Calculated properties

Within PBEsol+DMFT, MoSiC2 in Pmn21 is found to have a maximum long-time d-shell magnetic moment in the paramagnetic phase of 0.278 μB, a maximum instantaneous local moment of a d shell of 1.765 μB and an effective mass enhancement of 1.180.
Co₆CuRuAl₄ in #107 was studied in PBEsol+DMFT, where its maximum long-time d-shell magnetic moment in the paramagnetic phase equals 0.640 μB, its maximum instantaneous local moment of a d shell equals 1.491 μB and its effective mass enhancement equals 2.109.
Within PBEsol+DMFT, Cu₂VTeS₃ in #8 (-0.75% biaxial strain parallel to (001)) is found to have a maximum long-time d-shell magnetic moment in the paramagnetic phase of 0.055 μB, a maximum instantaneous local moment of a d shell of 1.762 μB and an effective mass enhancement of 1.020.
CrMn₂Ga in #225 (-1.2% biaxial strain parallel to (001)) was studied in PBEsol+DMFT, where its maximum long-time d-shell magnetic moment in the paramagnetic phase equals 4.114 μB and its maximum instantaneous local moment of a d shell equals 4.247 μB.